{"compound": "CaY2Ag6", "space_group": "No. 191", "method": "r2SCAN meta-GGA", "formation energy from the elements [eV/atom]": -0.25}
{"compound": "C4H10N16O8", "space_group": "No. 2", "method": "r²SCAN+rVV10", "formation energy from the elements [eV/atom]": -0.08}
{"compound": "K3YPu2S6", "space_group": "No. 12", "method": "r²SCAN+rVV10", "formation energy from the elements [eV/atom]": -2.05}
{"compound": "Ca8RhAu2", "space_group": "No. 12", "method": "r2SCAN meta-GGA", "formation energy from the elements [eV/atom]": -0.40}
{"compound": "TlICl4", "space_group": "No. 70", "method": "r²SCAN+rVV10", "formation energy from the elements [eV/atom]": -0.65}
{"compound": "CaMg30CoO32", "space_group": "No. 123", "method": "r²SCAN+U", "formation energy from the elements [eV/atom]": -2.98}
{"compound": "K3GaS3", "space_group": "No. 14", "method": "r²SCAN+rVV10", "formation energy from the elements [eV/atom]": -1.33}
{"compound": "BaPu2O6", "space_group": "No. 162", "method": "r2SCAN meta-GGA", "formation energy from the elements [eV/atom]": -3.06}
{"compound": "Ca2TiPt3Si4", "space_group": "No. 115", "method": "r2SCAN meta-GGA", "formation energy from the elements [eV/atom]": -0.94}
{"compound": "Zr5Au3", "space_group": "No. 193", "method": "r2SCAN meta-GGA", "formation energy from the elements [eV/atom]": -0.46}
{"compound": "RbSrCdBr5", "space_group": "No. 15", "method": "r²SCAN+rVV10", "formation energy from the elements [eV/atom]": -1.75}
{"compound": "K2MgPd3F12", "space_group": "C2/m", "method": "r2SCAN meta-GGA", "formation energy from the elements [eV/atom]": -2.21}
{"compound": "AgHgInBr4", "space_group": "No. 12", "method": "r²SCAN+rVV10", "formation energy from the elements [eV/atom]": -0.64}
{"compound": "RuIrGa2", "space_group": "No. 123", "method": "r2SCAN meta-GGA", "formation energy from the elements [eV/atom]": -0.44}
{"compound": "LuSCl", "space_group": "Pmmn", "method": "r²SCAN+rVV10", "formation energy from the elements [eV/atom]": -2.47}
{"compound": "MgPd5In2", "space_group": "No. 139", "method": "r2SCAN meta-GGA", "formation energy from the elements [eV/atom]": -0.56}